{"compound": "(111)-oriented bixbyite In2O3 with 10.1 oxygen atoms per nm² of its clean surface exchanged for fluorine at 2 F per O", "system": "periodic surface cell, 1.78 nm² in area", "method": "r2SCAN+rVV10", "remark": "a rebuilt layer, which a real surface needn't reach; from a provisional projection", "mean ICOHP for F-In pairs where the added F binds to 3 In [eV]": -2.59, "⟨ICOBI⟩(F–In), added F, CN_In = 3": 0.24}